| crystal | case | functional | remark | zero-point energy contribution to the sublimation enthalpy [kJ mol⁻¹] |
|---|---|---|---|---|
| solid Cu(C8H23Si3)(C11H20N2) (C8H23Si3 has SMILES CC[Si-]([Si](C)(C)C)[Si](C)(C)C, C11H20N2 has SMILES CC(C)(C)n1[c-][n+](C(C)(C)C)cc1) | molecular crystal, SG P-1, 2 f.u./primitive cell | rev-vdW-DF2 | this method missed its lab check on differences between like compounds | -4.0 |
| the sublimation Ga2(tBu)4(CH5N2)2(s) → Ga2(tBu)4(CH5N2)2(g) (CH5N2 has SMILES C[N-]N) | molecular crystal, space group P21/c, 2 formula units per primitive cell, hypothetical packing copied from the Al analogue, an ordered model of a disordered crystal | rev-vdW-DF2 | this method missed its lab check on differences between like compounds | -1.1 |
| sublimation 1/2 Cu2(C6H6F9O3P)4(O2CCF3)2(s) → CuC14F21H12O8P2(g) (C6H6F9O3P has SMILES FC(F)(F)COP(OCC(F)(F)F)OCC(F)(F)F) | type: molecular crystal, space group: P21/c, Z (primitive): 2, model: ordered (actual crystal disordered) | rev-vdW-DF2 | this method missed its lab check on differences between like compounds | -4.4 |
| solid Hg(SiMe3)2 | molecular crystal, space group Ccce, 4 formula units per primitive cell | rev-vdW-DF2 | this method missed its lab check on differences between like compounds | -2.5 |